Computed values

tetragonal ScAsTe (#129) was studied in r2SCAN+rVV10, where its magnetic moment equals 0.0 μB per atom. tetragonal InPd5Si (#123) was studied in DFT (r2SCAN), where its magnetic moment equals 0.0 μB per atom.